DFT results

We ran PBE0-D3(BJ) on the gas-phase reaction BH2(NEt2) → BH + HNEt2 and found that its absolute value of the TS imaginary frequency is 1364 cm-1, its breaking B-H bond length in the transition state is 1.467 Å, its breaking B-N bond length in the transition state is 1.515 Å and its R_TS(N-H) for bond formation is 1.174 Å.